Task: estimate the r2SCAN+rVV10 result for HgGeSe (P3m1).
Answer: distance to the next valence band 1.49 eV

Task: estimate the r2SCAN result for Sr2PdCmO6 (P2_1/c).
Answer: site moments (Pd) 0.10 μB and site moments (Cm) 5.56 μB

Task: estimate the r2SCAN+rVV10 result for cesium sodium yttrium iodide (Cs2NaYI6) (Fm-3m).
Answer: energy of formation -1.7 eV per atom

Q: What does r2SCAN+rVV10 give for C19H13IN2O2 (P2_1)?
A: The electron mass (along c) is 10 m_e and the electron mass (along b) is 18 m_e.

Q: What does r2SCAN give for the Hf-Fe-Ru compound Hf3Fe2Ru (P4/mmm)?
A: The reflectance (450 nm) is 51 %, the reflectance (550 nm) is 47 %, the reflectance (633 nm) is 48 % and the reflectance (650 nm) is 48 %.

Task: estimate the r2SCAN+rVV10 result for RbSiHSe3 (C2/m).
Answer: electrons per atom (filled shells, Rb 4p) 6.0, band centre from the valence band top (filled shells, Rb 4p) -10.76 eV, electrons per atom (filled shells, Si 3p) 2.3, electrons per atom (filled shells, H 1s) 0.7, band centre from the valence band top (filled shells, H 1s) -5.05 eV and electrons per atom (filled shells, Se 4p) 4.6

Task: estimate the r2SCAN result for Gd3In (Pm-3m).
Answer: electrons per atom (filled shells, In 5p) 2.5 and band centre from the Fermi level (filled shells, In 5p) -1.33 eV

Q: What does r2SCAN give for the La-In compound La5In (Cmmm) (remark: metallic, and in good metals electrons carry most of the heat)?
A: The bulk over shear modulus is 1.68, the longitudinal sound speed is 2.77 km/s, the transverse sound speed is 1.59 km/s, the mean sound speed is 1.77 km/s, the Debye temperature is 163 K and the minimum lattice thermal conductivity is 0.32 W/(m K).

Task: estimate the r2SCAN result for the Sc-Ni-Ga compound Sc5NiGa4 (P4/mmm).
Answer: bulk modulus 90 GPa

Q: What does r2SCAN give for lanthanum nickel ruthenium silicide (La4Ni3RuSi4) (P-4m2)?
A: The states at the Fermi level per eV per atom of its element (La 5d) is 0.59, the states at the Fermi level per eV per atom of its element (La 4f) is 0.059, the states at the Fermi level per eV per atom of its element (Ni 3d) is 0.64, the states at the Fermi level per eV per atom of its element (Ru 4d) is 0.61 and the states at the Fermi level per eV per atom of its element (Si 3p) is 0.37.

Q: What does r2SCAN+U give for iron vanadium oxide (Fe3V5O16) (P2)?
A: The density is 4.74 g/cm³.

Task: estimate the r2SCAN result for RhPd2Al4 (Cmmm).
Answer: resistivity times mean free path along worst axis 17.1 ×10⁻¹⁶ Ω m²

Q: What does r2SCAN shifted to the HSE06 gap give for Eu5Ru2O12 (C2/m)?
A: The calculated onset above band gap is 0.02 eV, the onset of direct absorption at 10 per μm is 2.25 eV, the direct absorption at 589 nm is 0.58 per μm and the efficiency of an ideal solar cell 0.5 μm thick by direct absorption is 20.0 %.

Q: What does HSE06 give for Cs2Mn(SO4)2·6H2O (P2_1/c)?
A: The sizes of the largest moments within atomic spheres (Mn) is 4.30 μB.

Q: What does r2SCAN give for lanthanum tantalum silicide (La2Ta3Si4) (P2_1/c)?
A: The unscreened plasma energy of free electrons is 2.28 eV, the least unscreened plasma energy over polarisations is 1.94 eV, the lowest plasmon is 15.85 eV, the sunlight absorbed by an opaque piece is 47 %, the daylight through a 10 nm film is 24 % and the width of hyperbolic range is 0.00 eV.

Q: What does r2SCAN give for the Mg-In-Sn compound Mg3In4Sn (C2/m)?
A: The mean Bader charge (Mg) is 1.42 e, the mean Bader charge (In) is -0.68 e and the mean Bader charge (Sn) is -1.54 e.

Q: What does r2SCAN+rVV10 give for potassium lanthanum plutonium sulfide (K3La2PuS6) (C2/m)?
A: The mean electron mass is 30.00 electron masses.

Q: What does r2SCAN give for the Ca-Y-Pt compound CaY3Pt2 (Pmc2_1)?
A: The elastic constant (C11) is 99.7 GPa, the elastic constant (C12) is 56.6 GPa, the elastic constant (C13) is 50.3 GPa, the elastic constant (C22) is 103 GPa, the elastic constant (C23) is 49.8 GPa and the elastic constant (C33) is 89.0 GPa.

Q: What does r2SCAN+U shifted to the HSE06 gap give for SrMn3(PO4)3 (Imma)?
A: The calculated onset above band gap is 0.00 eV, the onset of direct absorption at 10 per μm is 2.10 eV and the efficiency of an ideal solar cell 0.5 μm thick by direct absorption is 27.8 %.

Task: estimate the r2SCAN+rVV10 result for ordered CdTe0.75Se0.25 (Pmm2).
Answer: electrons per atom (filled shells, Se 4p) 5.2 and band centre from the valence band top (filled shells, Se 4p) -2.42 eV

Q: What does HSE06 give for protactinium plutonium oxide (PaPuO6) (I4/m)?
A: The calculated least direct gap is 2.65 eV.

Task: estimate the r2SCAN+rVV10 shifted to the HSE06 gap result for PbAs2Se4 (R-3m).
Answer: refractive index at 589 nm (across c) 7.18 and refractive index at 589 nm (along c) 6.33

Q: What does r2SCAN+U give for zirconium vanadium oxide (ZrVO4) (C2/m)?
A: The calculated least direct gap slope with log volume is 1.89 eV, the log moment slope with log volume is 0.44 and the hydrostatic bulk modulus is 137 GPa.

Task: estimate the r2SCAN+rVV10 result for barium strontium rhodium silicide (BaSrRh2Si2) (P4mm).
Answer: energy of formation -0.8 eV per atom

Task: estimate the r2SCAN+rVV10 result for Ge3AsTe4 (Imm2).
Answer: plasma frequency 4.68 eV, rms Fermi velocity 8.26 ×10⁵ m/s, resistivity times mean free path 20.5 ×10⁻¹⁶ Ω m², lowest plasma frequency 4.58 eV, highest plasma frequency 4.88 eV and resistivity times mean free path along best axis 19.3 ×10⁻¹⁶ Ω m²

Task: estimate the r2SCAN result for Ti3SiN4 (Pm-3m).
Answer: permittivity at 633 nm (ε1) -12 and permittivity at 633 nm (ε2) 7.3

Task: estimate the r2SCAN+rVV10 shifted to the HSE06 gap result for Ra3Sc2S6 (I4/mmm).
Answer: refractive index at long wavelengths 2.28, electronic permittivity 5.18, refractive index at 589 nm 2.42, birefringence at long wavelengths 0.056, birefringence at 589 nm 0.101 and onset of direct absorption at 1 per μm 2.91 eV

Q: What does r2SCAN give for AgRuF6 (P-31c)?
A: The gap slope with pressure is -65.6 meV/GPa, the calculated gap slope with log volume is 1.08 eV, the calculated least direct gap slope with log volume is 1.21 eV, the log moment slope with log volume is 0.13 and the hydrostatic bulk modulus is 16.5 GPa.

Task: estimate the r2SCAN result for palladium platinum boride (PdPt5B3) (C2/m).
Answer: interband ε2 (0.5 eV) 21, interband ε2 (0.75 eV) 10, interband ε2 (1 eV) 7.9, interband ε2 (1.25 eV) 12, interband ε2 (1.5 eV) 17 and interband ε2 (2 eV) 16

Task: estimate the r2SCAN result for magnesium chromium selenide (MgCrSe2) (P4/mmm).
Answer: volume 20 Å³ per atom

Task: estimate the r2SCAN result for Ti2Ni2Ga (P4/mbm).
Answer: absorption of a small sphere in water (400 to 700 nm) 12 μm²/μm³ and absorption of a small sphere in water (700 to 1350 nm) 4.2 μm²/μm³

Q: What does r2SCAN + spin-orbit coupling give for C8H5MnO3 (P2_1/c)?
A: The valence spin splitting is 0.00 meV, the valence spin splitting coefficient α is 0.00 eV Å, the conduction spin splitting is 0.00 meV and the conduction spin splitting coefficient α is 0.00 eV Å.